Computed values

Within RPA@r2SCAN, trigonal H₉LiMg₂Ni₃ [P-3m1] is found to have an energy of mixing from LiNiH3 and MgNiH3 in the Pm-3m structure of -30.93 meV/atom.